Task: estimate the HSE06 ΔSCF on r²SCAN geometries result for a Ga atom (neighbours O at 1.79, 1.84 and 1.85 Å; H at 1.60 Å; nearest metal Ga at 2.83 Å; 1.6 Å from the defect) at interstitial H (charge -1; as H on metal; nearest metals Ga at 1.6 Å, Zn at 1.8 Å, Ga at 2.9 Å, Ga at 3.2 Å and Zn at 3.2 Å) in amorphous Ga-Zn mixed oxide with a molar Ga-to-Zn ratio of 2:1 (remark: not checked against measurements; a learned potential made the glass; usually not the lowest form at this charge; includes a lasting rearrangement of the glass; without the cell's charged background, about 0.2 eV higher per unit of positive charge).
Answer: Ga 2p core-level binding energy shift relative to the Ga average in the defect-free film 0.18 eV

Task: estimate the r²SCAN ΔSCF result for C on O's site next to interstitial Ga in beta-Ga2O3 (C2/m) (charge +3, on the Ga site with 4 O at 1.84 to 1.87 Å and the O site with 3 Ga at 1.84 to 1.94 Å, atom: Ga with 3 O at 1.80 to 2.00 Å and 1 C at 1.91 Å, part of the defect) (remark: such values missed their lab check, which had only other elements).
Answer: ΔEB(Ga 2p) relative to the perfect-crystal Ga site average 1.02 eV, initial-state contribution to the Ga 2p core-level shift relative to the average over Ga sites in the perfect crystal 1.43 eV and screening contribution to the Ga 2p binding-energy shift vs. the gallium site average in the pristine crystal -0.41 eV

Q: What does PBEsol ΔSCF on r²SCAN geometries give for the point defect Sb_Ga in CuAu-type InGaAs₂ (In and Ga in alternate (001) planes (the real alloy is mostly random), charge +2, atom: Ga with 4 As at 2.46 to 2.53 Å, 4.2 Å from the defect) (remark: such values missed their lab check, which had only other elements; one k-point can split like atoms by about 0.3 eV)?
A: The Ga 2p BE shift vs. pristine crystal is 0.44 eV.

Q: What does HSE06 ΔSCF on r²SCAN geometries give for a Ga atom (neighbours O at 1.83, 1.85 and 1.90 Å; H at 1.60 Å; nearest metal Zn at 3.13 Å; 1.6 Å from the defect) at an O vacancy holding one H (charge +1; as H on metal; the missing O was bonded to 2 In, 1 Ga and 1 Zn; nearest metals Ga at 1.8 Å, Zn at 2.0 Å, In at 2.5 Å, In at 3.1 Å and In at 3.7 Å) in a-InGaZnO₄ at a low density of 5.24 g/cm³ (remark: not checked against measurements; a learned potential made the glass; without the cell's charged background, about 0.2 eV higher per unit of positive charge)?
A: The Ga 2p core-level binding energy shift relative to the Ga average in the defect-free film is -0.19 eV.